DFT results

According to HSE06, an Ag-on-Ga substitution in monoclinic gallium oxide (charge 0, spin 1, on the Ga site with 6 O at a mean 2.00 Å, about Cs symmetry, nucleus: Ag with 6 O at 2.08 to 2.18 Å, part of the defect and with the most spin) (remark: transition-metal guests' couplings missed their lab check; the orbital term is left out, and may be large) has an axial ¹⁰⁷Ag hyperfine coupling b (A∥ = a + 2b) of 3.01 MHz. At the PBEsol on HSE06 geometries level, an Ag-on-In substitution in bixbyite indium oxide (charge +1, spin 1/2, on the In site with 6 O at a mean 2.18 Å, about Ci symmetry, nucleus: Ag with 6 O at 2.04 to 2.24 Å, part of the defect and with the most spin) (remark: transition-metal guests' couplings missed their lab check; the orbital term is left out, and may be large) shows an axial ¹⁰⁷Ag hyperfine coupling b (A∥ = a + 2b) of -19.2 MHz. At the r2SCAN on HSE06 geometries level, an interstitial Ag atom in monoclinic hafnium oxide (P2_1/c, monoclinic) (charge +2, spin 1/2, about Ci symmetry, nucleus: Ag with 4 O at 2.07 Å and 2 Hf at 2.59 Å, part of the defect and with the most spin) (remark: transition-metal guests' couplings missed their lab check; the orbital term is left out, and may be large) shows an axial ¹⁰⁷Ag hyperfine coupling b (A∥ = a + 2b) of 27.1 MHz. At the HSE06 level, an Ag-on-Ga substitution in wurtzite gallium nitride (P6_3mc, hexagonal) (charge 0, spin 1, about Cs symmetry, nucleus: Ag with 4 N at 2.13 to 2.18 Å, part of the defect, 2.18 Å from the atom with the most spin) (remark: transition-metal guests' couplings missed their lab check; the orbital term is left out, and may be large) shows an axial ¹⁰⁷Ag hyperfine coupling b (A∥ = a + 2b) of -6.23 MHz.